{"formula": "bare Ru(0001) vs. methylated a-SiO2 as a SiOCH model (2.8 nm⁻² Si-CH3, 1.4 nm⁻² OH)", "case": "initial uptake of RuO4 after the inhibitor 3-hexyne (100 Pa; a full layer wherever it stays), P_prec = 10 Pa", "xc": "transition-state theory on optB88-vdW//r²SCAN+rVV10 (no better than guessing on published processes)", "remark": "r2SCAN+rVV10 missed its lab check on sticking probabilities; first steps on ideal surfaces, not a film's selectivity; one patch of a glass that a learned potential made; the slab may have a lower form; this approach missed its lab check on selectivity; uptake on Ru(0001) is rough; uptake on SiOCH may be too low", "log10[uptake rate on Ru(0001) / uptake rate on SiOCH] at 150 °C": 12.0, "log10[uptake rate on Ru(0001) / uptake rate on SiOCH] at 250 °C": 10.5, "log10[uptake rate on Ru(0001) / uptake rate on SiOCH] at 350 °C": 9.5}
{"formula": "otherwise H-terminated Si(001)-(2×1) with nonrebonded SB steps", "case": "reaction SiH2Cl2(g) → SiHCl2* + H* (dissociative adsorption) at two neighbouring atoms of a step's edge (bare Si and bare Si), 4.73 nm² simulation cell", "xc": "transition-state theory on rev-vdW-DF2//r²SCAN+rVV10", "remark": "r2SCAN+rVV10 missed its lab check on barriers; a spin crossing wasn't calculated", "log10 of the rate constant in s⁻¹ from the adsorbed state at 800 °C": 11.7, "log10 of the rate constant in s⁻¹ from the adsorbed state at 1000 °C": 11.7}
{"formula": "Si3Ge (P-4m2) with B on 2.08% of the Si sites (7.5×10²⁰ cm⁻³)", "case": "ordered alloy, periodic array of neutral dopants, site beside 4 Si, at the undoped r2SCAN lattice, site symmetry -42m, no spin-orbit coupling", "xc": "TASK on r²SCAN geometries", "remark": "not checked against measurements; another form is close in energy, and other methods may prefer it", "M_rms·V_cell for dopant scattering of holes (q = 0.57 Å⁻¹, states 0.32 eV from E_v) [eV Å³]": 37}
{"formula": "amorphous HfO2 surface with an OH density of 6.7 nm⁻²", "case": "tetrakis(dimethylamido)hafnium adsorbed on a full inhibitor layer of butanethiol (bound by BuSH + OH* → C4H9S* + H2O; 3.3 per nm²), 1.19 nm² periodic slab model", "xc": "transition-state theory on rev-vdW-DF2//r²SCAN+rVV10", "remark": "not checked against measurements; one patch of a glass that a learned potential made; with estimated vibrations", "Arrhenius parameter E_a of molecular desorption at 250 °C [eV]": 0.65, "common logarithm of k_des in s⁻¹ for the molecularly adsorbed species leaving intact at 150 °C": 11.3, "common logarithm of k_des in s⁻¹ for the molecularly adsorbed species leaving intact at 250 °C": 12.8}